Task: estimate the LDA result for a molybdenum dopant on a chromium site in CrFeAl2 (space group P4/mmm) (1 in 8) (remark: doubtful).
Answer: total magnetization of the cell 1.372 Bohr magnetons

Task: estimate the PBEsol result for a (11-20)-oriented wurtzite ZnTe surface (space group P6_3mc) (6.4 Å film).
Answer: IP 5.47 eV
In the lab, ZnTe (cubic) shows an ionisation energy of 5.76 eV (298 K, photoelectric threshold).